Simulation summary

1. Cs8Cu16V7MoSe32 (P1): r2SCAN+rVV10 bulk modulus K 23 GPa
2. intermetallic Na12Cd7In (R-3): r2SCAN+rVV10 bulk modulus K 18 GPa
3. Mn2Al3 (P4132): r2SCAN bulk modulus K 85 GPa
4. zirconium vanadium nitride Zr31VN32 (Pm-3m): r2SCAN bulk modulus K 262 GPa
5. zirconium germanide Zr5Ge4 (P6_3/mcm): r2SCAN bulk modulus K 130 GPa
6. K3GeTe3 (C2/c): r2SCAN+rVV10 bulk modulus K 13 GPa
7. intermetallic GdCu5Al7 (Imm2): r2SCAN bulk modulus K 119 GPa
8. intermetallic Sc12Co5In (Immm): r2SCAN bulk modulus K 75 GPa
9. cesium praseodymium mercury telluride CsPrHgTe3 (Cmcm): r2SCAN+rVV10 bulk modulus K 21 GPa
10. Nb3N2 (Immm): r2SCAN+rVV10 bulk modulus K 282 GPa
11. Tb3Be2Ge4 (C2/m): r2SCAN bulk modulus K 96 GPa
12. ZnGaSnSb3 (C2221): r2SCAN+rVV10 bulk modulus K 52 GPa
13. Ba7Mg2Mn3V2O20 (R-3m): r2SCAN+U bulk modulus K 100 GPa
14. intermetallic BaAuSn3 (I4mm): LDA bulk modulus K 64 GPa
15. scandium antimonide Sc5Sb3 (P6_3/mcm): r2SCAN bulk modulus K 80 GPa
16. intermetallic MoPd2 (Immm): r2SCAN bulk modulus K 241 GPa